Q: What does r2SCAN+rVV10 give for K4Tl8La4SeS11 in Pm?
A: The net magnetic moment is 0.00 μB/atom.

Task: estimate the PBE0 result for AcZrNbO$_{6}$ in P-31c, no. 163 (remark: without LO-TO splitting).
Answer: highest zone-center phonon frequency 735 cm-1

Task: estimate the PBEsol+U result for CrNbO$_{4}$ in P2/c, no. 13.
Answer: electronic permittivity 6.73, lowest optical vibration at Γ 139 cm⁻¹, highest vibration at Γ, with the longitudinal shift 799 cm⁻¹, static birefringence 1.65 and lowest polar vibration 197 cm⁻¹

Q: What does HSE06 hybrid DFT give for InP6N11 in Cm?
A: The net magnetic moment is 0.00 μB/atom.